r²SCAN+rVV10 predicts that bulk polar (Pca21) ZrO2 (stress-free) (remark: not checked against measurements) has an edge a of its 12-atom cell of 5.269 Å, an edge b of its 12-atom cell of 5.059 Å and an edge c of its 12-atom cell of 5.081 Å.